crystal & system & method & remark & result \\
\hline
amorphous In-Ga-Zn oxide (In:Ga:Zn = 2:1:2) & In atom (bonded to 5 O at 2.06 to 2.23 Å), defect-free, quenched sample 6 & r²SCAN with semicore states & such values missed their lab check, which had only other elements; a learned potential made the glass & ¹¹⁵In NQCC (C_Q) -268 MHz \\
amorphous oxide of In and Ga in the atomic ratio 3:1 & In atom (neighbours O at 2.01, 2.18, 2.19, 2.31 and 2.34 Å; H at 1.86 Å; nearest metal In at 3.12 Å; 1.86 Å from the defect) at an O vacancy holding one H (charge +1; as H on metal; the missing O was bonded to 3 In and 1 Ga; nearest metals In at 2.0 Å, In at 2.1 Å, Ga at 2.1 Å, In at 2.7 Å and Ga at 3.7 Å) & HSE06 on r²SCAN geometries & such values missed their lab check, which had only other elements; a learned potential made the glass & ¹¹⁵In NQCC (C_Q) -290 MHz; η (EFG) 0.67 \\
amorphous oxide of In and Ga in the atomic ratio 2:1 & In atom (bonded to 6 O at 2.13 to 2.36 Å), quenched sample no. 5, free of defects & r²SCAN with semicore states & such values missed their lab check, which had only other elements; a learned potential made the glass; the sign means little, as η is near 1 & ¹¹⁵In NQCC (C_Q) -148 MHz \\
amorphous oxide of In and Zn in the atomic ratio 2:1 & In atom (bonded to 4 O at 2.00 to 2.15 Å), quenched sample no. 7, free of defects & r²SCAN with semicore states & such values missed their lab check, which had only other elements; a learned potential made the glass; the sign means little, as η is near 1 & ¹¹⁵In NQCC (C_Q) -270 MHz \\
amorphous In-Ga-Zn oxide (In:Ga:Zn = 1:4:1) & In atom (bonded to 5 O; 3.91 Å from the defect) at an O vacancy holding one H (charge +1; as H on metal; the missing O was bonded to 3 Ga; nearest metals Ga at 1.8 Å, Ga at 2.0 Å, Ga at 2.5 Å, Ga at 3.4 Å and In at 3.6 Å) & LAK on r²SCAN geometries & such values missed their lab check, which had only other elements; a learned potential made the glass & ¹¹⁵In NQCC (C_Q) 129 MHz \\
amorphous In-Ga oxide (In:Ga = 1:2) & In atom (bonded to 6 O; 3.19 Å from the defect) at interstitial H (charge +1; as a hydroxyl; nearest metals Ga at 2.5 Å, In at 2.9 Å, In at 2.9 Å, Ga at 3.0 Å and Ga at 3.2 Å) & HSE06 on r²SCAN geometries & such values missed their lab check, which had only other elements; a learned potential made the glass; the structure isn't a minimum in HSE06; the sign means little, as η is near 1 & ¹¹⁵In NQCC (C_Q) 197 MHz \\
a-InGaZnO (In:Ga:Zn = 10:1:1) & In atom (with a share of the trapped electrons; neighbours O at 2.07, 2.14, 2.15 and 2.15 Å; nearest metal In at 2.95 Å; 4.33 Å from the defect) at interstitial H (charge -1; as a hydroxyl; nearest metals In at 2.4 Å, In at 2.5 Å, In at 2.7 Å, In at 2.9 Å and Ga at 3.2 Å) & HSE06 on r²SCAN geometries & such values missed their lab check, which had only other elements; a learned potential made the glass; it may ionize in a larger cell; metals trap two of the electrons, and in HSE06 such forms are almost never as stable as charge +1; includes a lasting rearrangement of the glass & ¹¹⁵In NQCC (C_Q) 218 MHz; η (EFG) 0.51 \\
amorphous oxide of In and Ga in the atomic ratio 1:1 & In atom (bonded to 5 O; 3.64 Å from the defect) at an O vacancy (charge +2; the missing O was bonded to 1 In and 2 Ga; nearest metals Ga at 1.9 Å, Ga at 2.1 Å, In at 2.4 Å, In at 3.4 Å and In at 3.6 Å) & r²SCAN & such values missed their lab check, which had only other elements; a learned potential made the glass & ¹¹⁵In NQCC (C_Q) 149 MHz; η (EFG) 0.27 \\
amorphous In-Ga-Zn oxide (In:Ga:Zn = 3:1:1) & In atom (bonded to 6 O; 3.60 Å from the defect) at interstitial H (charge -1; as a hydroxyl; nearest metals Ga at 2.5 Å, In at 2.7 Å, Ga at 2.7 Å, In at 2.9 Å and Ga at 3.1 Å) & r²SCAN & such values missed their lab check, which had only other elements; a learned potential made the glass; it may ionize in a larger cell; metals trap two of the electrons, and in HSE06 such forms are almost never as stable as charge +1; includes a lasting rearrangement of the glass & ¹¹⁵In NQCC (C_Q) -191 MHz; η (EFG) 0.71 \\
amorphous oxide of In and Zn in the atomic ratio 5:1 & In atom (bonded to 6 O at 2.09 to 2.35 Å), quenched sample no. 3, free of defects & r²SCAN with semicore states & such values missed their lab check, which had only other elements; a learned potential made the glass & ¹¹⁵In NQCC (C_Q) 215 MHz \\
a-InGaZnO (In:Ga:Zn = 4:1:1) & In atom (bonded to 6 O and 1 H; to 7 O without the defect; 2.14 Å from the defect) at an O vacancy holding one H (charge -1; as H on metal; the missing O was bonded to 3 In and 1 Zn; nearest metals In at 1.9 Å, Zn at 2.2 Å, In at 2.3 Å, In at 2.5 Å and Ga at 3.2 Å) & r²SCAN & such values missed their lab check, which had only other elements; a learned potential made the glass; it may ionize in a larger cell; metals trap two of the electrons, and in HSE06 such forms are almost never as stable as charge +1 & ¹¹⁵In NQCC (C_Q) -221 MHz; η (EFG) 0.58 \\
a-InGaZnO (In:Ga:Zn = 2:3:1) & In atom (bonded to 6 O; 3.48 Å from the defect) at an O vacancy holding two H (charge 0; as two H on metals; the missing O was bonded to 1 In and 2 Ga; nearest metals Ga at 2.0 Å, In at 2.1 Å, Ga at 2.5 Å, In at 3.0 Å and Ga at 3.4 Å) & r²SCAN & such values missed their lab check, which had only other elements; a learned potential made the glass; the sign means little, as η is near 1 & ¹¹⁵In NQCC (C_Q) 203 MHz; η (EFG) 0.98 \\